DFT results

non-crystalline In2O3, In atom (bonded to 7 O; to 6 O without the defect; 2.59 Å from the defect) at interstitial H (charge -1; as a hydroxyl; nearest metals In at 2.6 Å, In at 2.7 Å, In at 2.7 Å, In at 2.9 Å and In at 2.9 Å); DFT-r2SCAN (remark: not checked against measurements; a learned potential made the glass; metals trap two of the electrons, and in HSE06 such forms are almost never as stable as charge +1; includes a lasting rearrangement of the glass; without the cell's charged background, about 0.2 eV higher per unit of positive charge; with the core hole its sign may differ); initial-state chemical shift of the In 1s binding energy from its mean in the defect-free film: -0.01 eV; initial-state In 1s core-level binding energy shift relative to the same atom in the defect-free structure: 0.06 eV
amorphous In-Ga mixed oxide with a molar In-to-Ga ratio of 2:1, In atom (bonded to 6 O; 3.55 Å from the defect) at an O vacancy holding two H (charge 0; as two H on metals; the missing O was bonded to 2 In and 2 Ga; nearest metals Ga at 2.0 Å, Ga at 2.0 Å, In at 2.6 Å, In at 2.6 Å and Ga at 3.5 Å); DFT-r2SCAN (remark: not checked against measurements; a learned potential made the glass; with the core hole its sign may differ); initial-state chemical shift of the In 1s binding energy from its mean in the defect-free film: 0.34 eV; initial-state In 1s core-level binding energy shift relative to the same atom in the defect-free structure: 0.12 eV
amorphous In-Zn mixed oxide with a molar In-to-Zn ratio of 5:1, In atom (bonded to 5 O; 3.64 Å from the defect) at an O vacancy holding one H (charge -1; as H on metal; the missing O was bonded to 3 In; nearest metals In at 1.8 Å, In at 2.1 Å, In at 2.4 Å, In at 3.4 Å and In at 3.6 Å); DFT-r2SCAN (remark: not checked against measurements; a learned potential made the glass; it may ionize in a larger cell; metals trap two of the electrons, and in HSE06 such forms are almost never as stable as charge +1; without the cell's charged background, about 0.2 eV higher per unit of positive charge; with the core hole its sign may differ); initial-state chemical shift of the In 1s binding energy from its mean in the defect-free film: 0.32 eV; initial-state In 1s core-level binding energy shift relative to the same atom in the defect-free structure: 0.10 eV
amorphous In-Ga mixed oxide with a molar In-to-Ga ratio of 3:1, In atom (bonded to 6 O; 2.91 Å from the defect) at interstitial H (charge -1; as a hydroxyl; nearest metals Ga at 2.3 Å, In at 2.7 Å, In at 2.8 Å, In at 2.9 Å and In at 3.1 Å); DFT-r2SCAN (remark: not checked against measurements; a learned potential made the glass; metals trap two of the electrons, and in HSE06 such forms are almost never as stable as charge +1; includes a lasting rearrangement of the glass; without the cell's charged background, about 0.2 eV higher per unit of positive charge; with the core hole its sign may differ); initial-state chemical shift of the In 1s binding energy from its mean in the defect-free film: 0.10 eV; initial-state In 1s core-level binding energy shift relative to the same atom in the defect-free structure: -0.18 eV